[r2SCAN] Fe3Ni (R-3m): nearest neighbours (Fe–Fe) = 2.46 Å, nearest neighbours (Fe–Ni) = 2.46 Å